DFT results

PTaC2 (R3m) by PBE+D3(BJ) → ΔE_f 0.33 eV atom⁻¹
Bi2O2Se (I4/mmm), -0.75% uniaxial strain along [001] by DFT (PBE) (remark: without LO-TO splitting) → highest-frequency Γ mode without LO–TO splitting 417 cm-1
NbRuO4 (Cmmm), +0.5% biaxial strain in the (010) plane by r2SCAN meta-GGA → calculated energy gap 0.00 eV
Mn2VSbS5, freestanding sheet by DFT (PBEsol) (remark: doubtful) → work function Φ 5.35 eV